With GGA-PBEsol, we obtain for CrCoPd₆ [P4/mmm] (remark: not the ground state) a magnetic moment of 0.74 μB/atom.

Calculations on V₃Co₂Pt [P4/mmm] with HSE yield an electronic DOS in a window of about ±0.2 eV centered on the Fermi energy of 0.763 states/eV per atom.

Calculations on Mn₇Pb [Fm3̄m] with GGA-PBEsol (remark: doubtful) yield an E_f of 0.39 eV per atom.

With PET-OMat-S (machine-learned potential), we obtain for Ag2CuInS4 [I-42m] a mean atomic volume of 22.5 Å^3/atom.

Calculations on URh2Pb2 [I4/mmm] with PBEsol+SOC yield an electronic DOS in a window of about ±0.4 eV centered on the Fermi energy of 1.596 states/eV per atom, a largest atomic spin magnetic moment of 2.237 μ_B and a largest absolute orbital contribution to an atom's magnetic moment of 3.744 μ_B.

Calculations on Pb₄SnS₃Se₂ [I4/mmm] with HSE yield an E_f of -0.52 eV per atom.

Calculations on MnV2S2Se2 [C2/m] (spins up-up-down) with HSE12s yield a largest atomic spin magnetic moment of 4.253 μ_B.

With HSE, we obtain for Au5Ag4Sb [P3m1] (at 4 GPa) a calculated energy band gap of 0.00 eV.